Formula & Space group & Method & Result & measured \\
\hline
copper manganese chloride (CuMnCl$_{3}$) & R$\bar{3}$, No. 148 & r2SCAN+U+rVV10 & density 3.58 g/cm^3; energy above the convex hull of competing phases 18 meV per atom & - \\
PbBi2Nb2O9 & I4/mmm & r2SCAN meta-GGA & density 8.38 g/cm^3; energy above the convex hull of competing phases 29 meV per atom; cohesive energy 5.40 eV/atom & - \\
lanthanum copper oxide (LaCuO$_{3}$) & R$\bar{3}$c, No. 167 & DFT (PBEsol) & density 7.38 g/cm^3; energy above the convex hull of competing phases -18 meV per atom; electronic density of states at the Fermi level N(E$_{F}$) 0.28 per eV per atom & - \\
silver magnesium gallium telluride (AgMgGaTe$_{3}$) & C222$_{1}$, No. 20 & r2SCAN meta-GGA & density 5.11 g/cm^3; energy above the convex hull of competing phases 14 meV per atom; cohesive energy 2.94 eV/atom & - \\
CrVMoO7 & P-1 & r2SCAN+U & density 3.70 g/cm^3; energy above the convex hull of competing phases 5 meV per atom & - \\
Zr2SnSi3 & Pmmn & r2SCAN meta-GGA & density 5.75 g/cm^3; energy above the convex hull of competing phases 187 meV per atom; cohesive energy 5.24 eV/atom; electronic density of states at the Fermi level N(E$_{F}$) 0.23 per eV per atom & - \\
ScB$_{3}$O$_{6}$ & C2, No. 5 & r2SCAN+rVV10 & density 2.56 g/cm^3; energy above the convex hull of competing phases 70 meV per atom; cohesive energy 6.92 eV/atom & - \\
BaBi2O6 & P-31m & r2SCAN meta-GGA & density 6.87 g/cm^3; energy above the convex hull of competing phases -10 meV per atom; cohesive energy 4.12 eV/atom & - \\
MnFe14Al & Cmmm & r2SCAN meta-GGA & density 7.50 g/cm^3; energy above the convex hull of competing phases 37 meV per atom; cohesive energy 4.52 eV/atom; electronic density of states at the Fermi level N(E$_{F}$) 0.69 per eV per atom & - \\
Li-Zr-In compound LiZr$_{3}$In$_{4}$ & I4/mmm, No. 139 & r2SCAN+rVV10 & density 7.26 g/cm^3; energy above the convex hull of competing phases 17 meV per atom; cohesive energy 4.18 eV/atom; electronic density of states at the Fermi level N(E$_{F}$) 0.48 per eV per atom & - \\
lanthanum gallium selenide (La$_{3}$GaSe$_{6}$) & Cmc2$_{1}$, No. 36 & r2SCAN+rVV10 & density 5.45 g/cm^3; energy above the convex hull of competing phases 19 meV per atom; cohesive energy 5.11 eV/atom & - \\
Ti3TlN & Cmcm & r2SCAN meta-GGA & density 7.91 g/cm^3; energy above the convex hull of competing phases -4 meV per atom; cohesive energy 5.09 eV/atom; electronic density of states at the Fermi level N(E$_{F}$) 0.68 per eV per atom & - \\
NiNb2O6 & Pbcn & r2SCAN+U & density 5.61 g/cm^3; energy above the convex hull of competing phases -41 meV per atom & - \\
Ba$_{3}$Sr$_{3}$Sb$_{2}$N$_{2}$ & P6$_{3}$/mmc, No. 194 & r2SCAN+rVV10 & density 5.24 g/cm^3; energy above the convex hull of competing phases 12 meV per atom; cohesive energy 3.91 eV/atom & - \\
Zn$_{2}$PbGeAs$_{4}$ & I$\bar{4}$, No. 82 & r2SCAN meta-GGA & density 6.01 g/cm^3; energy above the convex hull of competing phases 40 meV per atom; cohesive energy 2.81 eV/atom & - \\
SmPdH3 & Cmcm & HSE06+D3 & density 8.33 g/cm^3; energy above the convex hull of competing phases 47 meV per atom & - \\
magnesium vanadium oxide (Mg$_{9}$V$_{10}$O$_{24}$) & P$\bar{1}$, No. 2 & r2SCAN+U & density 4.07 g/cm^3; energy above the convex hull of competing phases 87 meV per atom & - \\
calcium bromide (CaBr$_{4}$) & P$\bar{1}$, No. 2 & r2SCAN meta-GGA & density 3.74 g/cm^3; cohesive energy 2.84 eV/atom & - \\
Be$_{2}$TeSe & I$\bar{4}$2d, No. 122 & r2SCAN+rVV10 & density 4.73 g/cm^3; energy above the convex hull of competing phases 27 meV per atom; cohesive energy 3.91 eV/atom & - \\
NbCrGe & P-62m & r2SCAN+rVV10 & density 7.83 g/cm^3; energy above the convex hull of competing phases 17 meV per atom; cohesive energy 5.18 eV/atom; electronic density of states at the Fermi level N(E$_{F}$) 0.71 per eV per atom & - \\
RbCuHfSe3 & P21/m & r2SCAN meta-GGA & density 5.96 g/cm^3; energy above the convex hull of competing phases -61 meV per atom; cohesive energy 4.40 eV/atom & - \\
Bi$_{2}$AsTe & R$\bar{3}$m, No. 166 & r2SCAN+rVV10 & density 8.67 g/cm^3; energy above the convex hull of competing phases 95 meV per atom; cohesive energy 2.69 eV/atom; electronic density of states at the Fermi level N(E$_{F}$) 0.54 per eV per atom & - \\
Li-Mg-Pb compound LiMg$_{3}$Pb$_{2}$ & Ibam, No. 72 & r2SCAN meta-GGA & density 5.78 g/cm^3; energy above the convex hull of competing phases 50 meV per atom; cohesive energy 2.24 eV/atom; electronic density of states at the Fermi level N(E$_{F}$) 0.30 per eV per atom & - \\
tolovkite (IrSbS) & P2$_{1}$3, No. 198 & r2SCAN meta-GGA & density 10.26 g/cm^3; energy above the convex hull of competing phases -109 meV per atom; cohesive energy 4.77 eV/atom & density = 10.5 g/cm³ (tolovkite, calculated from X-ray cell) \\
Cd3ZnS4 & I-42m & r2SCAN meta-GGA & density 4.64 g/cm^3; energy above the convex hull of competing phases 9 meV per atom; cohesive energy 2.91 eV/atom & - \\
Al$_{2}$GeS & I$\bar{4}$2d, No. 122 & r2SCAN meta-GGA & density 3.01 g/cm^3; energy above the convex hull of competing phases 41 meV per atom; cohesive energy 4.01 eV/atom & - \\
Zr-Ru-In compound Zr$_{3}$Ru$_{4}$In & Im$\bar{3}$m, No. 229 & r2SCAN meta-GGA & density 9.72 g/cm^3; energy above the convex hull of competing phases -44 meV per atom; cohesive energy 6.20 eV/atom; electronic density of states at the Fermi level N(E$_{F}$) 0.30 per eV per atom & - \\
Y$_{3}$BCl$_{3}$ & I4$_{1}$32, No. 214 & r2SCAN+rVV10 & density 4.03 g/cm^3; energy above the convex hull of competing phases -56 meV per atom; cohesive energy 5.14 eV/atom; electronic density of states at the Fermi level N(E$_{F}$) 0.30 per eV per atom & - \\
Li5VSi2O8 & P21 & r2SCAN+U & density 2.73 g/cm^3; energy above the convex hull of competing phases 64 meV per atom & - \\
Zr$_{8}$ON$_{2}$ & C2/m, No. 12 & r2SCAN meta-GGA & density 6.66 g/cm^3; energy above the convex hull of competing phases 10 meV per atom; cohesive energy 6.57 eV/atom; electronic density of states at the Fermi level N(E$_{F}$) 0.58 per eV per atom & - \\
double perovskite Sr$_{2}$AlTaO$_{6}$ & Fm$\bar{3}$m, No. 225 & r2SCAN meta-GGA & density 6.74 g/cm^3; energy above the convex hull of competing phases -55 meV per atom; cohesive energy 6.57 eV/atom & - \\
copper aluminum telluride (CuAl$_{5}$Te$_{8}$) & P$\bar{4}$2m, No. 111 & r2SCAN+rVV10 & density 4.79 g/cm^3; energy above the convex hull of competing phases 7 meV per atom; cohesive energy 3.53 eV/atom & - \\